Compound	Space group	Case	Method	Remark	Result
Th<sub>3</sub>SiS<sub>8</sub>	I-42m	substitutional F impurity at the S site (FS)	the study of a defect in HSE06 (with r2SCAN+rVV10's lattice and size correction)	-	ionisation energy of the F donor (E<sub>CBM</sub> − E<sub>D</sub>) from HSE06 0.77 eV; defect acceptor charge transition level (CTL) relative to E<sub>V</sub> from the HSE06 hybrid functional 2.11 eV; deepest defect energy level above the VBM or below the CBM, whichever is closer (DFT-HSE06) 0.77 eV
normal spinel MgIn<sub>2</sub>S<sub>4</sub>	-	substitutional F impurity at the S site (FS)	a hydrogen-like model (on r2SCAN+rVV10's band mass)	a hydrogen-like estimate	ionisation energy of the F donor (E<sub>CBM</sub> − E<sub>D</sub>) from HSE06 0.05 eV; deepest defect energy level above the VBM or below the CBM, whichever is closer (DFT-HSE06) 0.05 eV
ScSBr	R3m	substitutional F impurity at the S site (FS)	the study of a defect in HSE06 (with r2SCAN+rVV10's lattice and size correction)	-	ionisation energy of the F donor (E<sub>CBM</sub> − E<sub>D</sub>) from HSE06 0.47 eV; deepest defect energy level above the VBM or below the CBM, whichever is closer (DFT-HSE06) 0.47 eV
MgInAlS<sub>4</sub>	Pnma	substitutional F impurity at the S site (FS)	the study of a defect in HSE06 (with r2SCAN+rVV10's lattice and size correction)	-	ionisation energy of the F donor (E<sub>CBM</sub> − E<sub>D</sub>) from HSE06 0.65 eV; defect acceptor charge transition level (CTL) relative to E<sub>V</sub> from the HSE06 hybrid functional 2.56 eV; deepest defect energy level above the VBM or below the CBM, whichever is closer (DFT-HSE06) 0.65 eV